At the optB86b-vdW level, tetragonal diplatinum silicide (101) (9.9 Å thick layer) shows an electronic DOS in a window of about ±0.2 eV centered on the Fermi energy of 0.301 states/eV per atom.
At the DFT-PBE level, B2 cobalt aluminide (110) (Pm-3m, #221) (12.1 Å thick layer) shows an electronic DOS in a window of about ±0.2 eV centered on the Fermi energy of 0.540 states/eV per atom.
According to DFT (LDA), a two-dimensional structure of PtTiSe2Te2 (Pm, #6) (1 monolayer) has an electronic DOS in a window of about ±0.2 eV centered on the Fermi energy of 0.324 states/eV per atom.
At the r2SCAN+rVV10 level, AuIn2Sb3 (Imm2, #44) shows an electronic DOS in a window of about ±0.2 eV centered on the Fermi energy of 0.409 states/eV per atom.
According to DFT (r2SCAN), FeB4 (iron tetraboride) (Pnnm, #58) has an electronic DOS in a window of about ±0.2 eV centered on the Fermi energy of 0.319 states/eV per atom.
According to DFT (LDA), the (010) surface of AuSe (gold monoselenide) (C2/m, #12) (5.6 Å thick layer) has an electronic DOS in a window of about ±0.2 eV centered on the Fermi energy of 0.482 states/eV per atom.
According to DFT-PBEsol, the (10-11) surface of Fe2O3 (R-3c) (5.8 Å film) (remark: doubtful: the average over energy may be far from the value at the Fermi level itself, and can even change the other way) has an electronic DOS in a window of about ±0.2 eV centered on the Fermi energy of 0.769 states/eV per atom.
At the DFT-PBE level, TiWN2 (10-10) (P-3m1, #164) (9.8 Å thick layer) shows an electronic DOS in a window of about ±0.2 eV centered on the Fermi energy of 0.370 states/eV per atom.
According to DFT-PBE, the (100) surface of TiMoAl4 (P2/m) (6.1 Å film) has an electronic DOS in a window of about ±0.2 eV centered on the Fermi energy of 0.641 states/eV per atom.
At the DFT (LDA) level, Al2Ni (001) (Immm, #71) (4.0 Å thick layer) shows an electronic DOS in a window of about ±0.2 eV centered on the Fermi energy of 0.711 states/eV per atom.
At the DFT-PBEsol level, dhcp cobalt shows an electronic DOS in a window of about ±0.2 eV centered on the Fermi energy of 0.909 states/eV per atom, an average band velocity magnitude at EF of 3.276 10⁵ m/s, an electron spin polarization in an energy window around EF of -64.77 % and a largest local spin magnetic moment μ_spin of 1.593 μ_B. Experimentally, Co (phase not stated) has an ordered moment of 1.71 μB (for Co, spin moment, 3d plus 4s, neutron diffraction).
At the DFT-PBEsol level, Ta2NbSi6 (C222) shows an electronic DOS in a window of about ±0.2 eV centered on the Fermi energy of 0.374 states/eV per atom.